Calculated properties

Compound & Symmetry & Functional & Shortest Mo nearest-neighbour distance [Å] & Largest Mo–ligand distance in the first coordination shell [Å] \\
\hline
Mo3 Se5 Te3 Ti1 & Cm & r2SCAN+D3(BJ) & 2.522 & 2.784 \\
MoAu4 & C2/m & PBEsol & 2.835 & 2.865 \\